First-principles data

According to PBEsol on r2SCAN+rVV10 geometries, a shorted capacitor of tetragonal (P42/nmc) ZrO2 (100) between O-ended IrO2(100) electrodes (8 cation planes thick, clamped to the polar phase's lattice, pseudocubic indices, fourfold axis in the plane along the polar phase's long axis, rutile IrO2 strained to fit the film, single domain) (remark: not checked against measurements; an electrode reconstructed in the reference capacitor; an interface reacted in the reference capacitor; the film didn't stay polar in the reference capacitor) has an energy relative to the same capacitor with a film that started polar of -1 meV per formula unit.